Simulation summary

## a free-standing (011) film of 8 cation layers cut from polar orthorhombic (Pca21) ZrO2, polar axis c, with 1 × (OH⁻ added on the positive face and H⁺ added on the negative face) per 38 Å² cell
PBEsol on r2SCAN+rVV10 geometries results
remark: not checked against measurements; rough, as the bare film leaves this phase
reaction energy relative to the bare film per pair of charges added to the surfaces, with uptake of H2O (negative if favorable): -0.648 eV

## a free-standing (110) film of 6 cation layers cut from tetragonal (P42/nmc) HfO2, indexed on a 3.6 × 3.6 × 5.2 Å cell, with 1 NH3 taken up on each face per 26 Å² cell
r2SCAN on r2SCAN+rVV10 geometries results
remark: not checked against measurements; the film left that phase as it relaxed, and what it became depends on the search; the bare film was held to its symmetry
[E(slab + n NH3) − E(bare slab) − n E(NH3)]/n: -2.587 eV